DFT results

When PtPdGe2 (Pmn21) is calculated with r2SCAN, the bulk modulus is 148 GPa.
We ran r2SCAN on monoclinic HgMg2S2Se (Cm, no. 8) and found that its bulk modulus is 55 GPa.
When TiSiC2 (P-4m2) is calculated with PBEsol, the bulk modulus is 192 GPa.
When YScC3N6 (Cm) is calculated with r2SCAN, the bulk modulus is 117 GPa.
When orthorhombic Mg4HgSeTe4 (Imm2, no. 44) is calculated with HSE06, the bulk modulus is 39 GPa.
When tetragonal SnPbTi2O6 (I4mm, no. 107) is calculated with PET-MAD-S 1.6+D3(BJ) (machine-learned potential), the bulk modulus is 68 GPa.
We ran r2SCAN on hexagonal Ti4Cu3 (P6/mmm, no. 191) and found that its bulk modulus is 137 GPa.
We ran PET-OMat-S (machine-learned potential) on monoclinic TaTiSi3C5 (Cm, no. 8) and found that its bulk modulus is 187 GPa.
We ran PBEsol on Mg2Rh3In (P4/mmm) and found that its bulk modulus is 142 GPa.
We ran PBEsol on rhombohedral Cs4BeP2 (R-3m, no. 166) and found that its bulk modulus is 16 GPa.
We ran PBEsol on MgPb3S2Se2 (R-3m) and found that its bulk modulus is 60 GPa.
When tetragonal CuAuInAlTe4 (I-4, no. 82) is calculated with PET-OMat-S (machine-learned potential), the bulk modulus is 45 GPa.
When trigonal Cu3In2 (P-3m1, no. 164) is calculated with PBEsol, the bulk modulus is 103 GPa.
When rhombohedral CdHg3Se2Te2 (R3m, no. 160) is calculated with MACE-MPA-0 (machine-learned potential), the bulk modulus is 38 GPa.
When Zn12In (I4/mmm) is calculated with PET-OMat-S (machine-learned potential) (remark: doubtful: it relaxed to a cell whose proportions differ from the given one's by over 8%), the bulk modulus is 60 GPa.
We ran EAM (force field) on rhombohedral CoAgCu5 (R3m, no. 160) and found that its bulk modulus is 122 GPa.
We ran r2SCAN on Sc6AsS5 (C2/m) and found that its bulk modulus is 102 GPa.
When trigonal Mg6SSe5 (P31m, no. 157) is calculated with SevenNet-0 (machine-learned potential), the bulk modulus is 47 GPa.
When cubic Ba2AuAs (Fm-3m, no. 225) is calculated with PET-OMat-S (machine-learned potential), the bulk modulus is 34 GPa.
We ran GAM on NaBC (P-6m2) and found that its bulk modulus is 135 GPa.
We ran GFN1-xTB (tight binding) on SnPbSi4Ge6 (C2) and found that its bulk modulus is 71 GPa.
We ran SevenNet-l3i5 (machine-learned potential) on triclinic PtSi4P4 (P1, no. 1) and found that its bulk modulus is 103 GPa.
We ran SevenNet-0 (machine-learned potential) on hexagonal MoNiCu (P-6m2, no. 187) and found that its bulk modulus is 209 GPa.
We ran MACE-MPA-0 (machine-learned potential) on rhombohedral Mg8Ag6Sn (R-3, no. 148) and found that its bulk modulus is 48 GPa.